{"compound": "InGa3AlP5(010) surface", "space_group": "Cm", "system": "film 3.9 angstroms in thickness", "method": "r²SCAN+D4", "electron affinity [eV]": 3.65}
{"compound": "BaTeO4", "space_group": "P21/c", "system": "(001) surface, 6.8 Å film", "method": "r2SCAN meta-GGA", "electron affinity [eV]": 2.38}
{"compound": "InBSb2", "space_group": "P3m1", "system": "(11-20) surface, 8.1 Å film", "method": "DFT (PBEsol)", "electron affinity [eV]": 4.34}
{"compound": "GaAsO4", "space_group": "C2221", "system": "(110) surface, 10.0 Å film", "method": "HSE06 hybrid DFT", "electron affinity [eV]": 4.25}
{"compound": "MoSSe", "space_group": "Pmma", "system": "sheet, 2 layers", "method": "HSEsol", "electron affinity [eV]": 4.02}
{"compound": "Rb3RhH6(110) surface", "space_group": "Fm-3m", "system": "film 9.1 angstroms in thickness", "method": "optB86b-vdW", "electron affinity [eV]": 2.34}
{"compound": "InSbTe2(10-10) surface", "space_group": "R-3m", "system": "film 6.4 angstroms in thickness", "method": "HISS", "electron affinity [eV]": 4.58}
{"compound": "NiS2", "system": "point defect Pt(Ni) in a sheet, sublattice concentration 1/8", "method": "TASK", "electron affinity [eV]": 4.28}
{"compound": "dreyerite (BiVO4)", "system": "(100) face, film 7.3 angstroms in thickness", "method": "HSE06 hybrid DFT", "electron affinity [eV]": 3.75}
{"compound": "Ga2Al3N5(110) surface", "space_group": "I4/mmm", "system": "film 8.2 angstroms in thickness", "method": "BLYP", "electron affinity [eV]": 2.67}
{"compound": "SrGaAlSe4(100) surface", "space_group": "P4/nbm", "system": "film 15.3 angstroms in thickness", "method": "r2SCAN meta-GGA", "electron affinity [eV]": 3.86}
{"compound": "GeO", "system": "point defect Al(Ge) in a sheet, Al doping level: 25%", "method": "HSE06 hybrid DFT", "remark": "doubtful", "electron affinity [eV]": 2.89}